DFT results

DFT (r2SCAN) predicts that a V_N–H complex near the SiO2/polar GaN interface (5.9 Å into the GaN from interface 2, the N face, (000-1), of GaN against SiO2) (remark: one site in one model; the passivant doesn't stay bonded at the defect; not checked against measurements) has a binding energy (positive if bound) relative to interstitial H 4.8 Å into the GaN (Fermi level at the VBM of GaN) of 0.83 eV and a binding energy (positive if bound) relative to interstitial H 4.8 Å into the GaN (Fermi level at mid-gap of GaN) of 0.83 eV.